Calculated properties

With r²SCAN, we obtain for a (105) slab of CaNi2Ge2 (space group I4/mmm) (spin-restricted) a WF of 3.65 eV.